Calculated properties

TaRuBa₂O₆ (space group No. 123), +1% isotropic strain within the (001) plane by PET-OMat-S (machine-learned potential) -> cell volume per atom 14.0 Å³/atom
SnGeS₄ (space group No. 156) by r2SCAN+D3(BJ) -> calculated smallest direct gap 1.233 eV
GaB₂N₂P (space group No. 156), at a pressure of 8 GPa by GLLB-SC -> hole effective mass m_h* harmonically averaged over directions 0.374 m0
TaLi₂AsO₆ (space group No. 146) by PBEsol -> hole effective mass m_h* harmonically averaged over directions 2.708 m0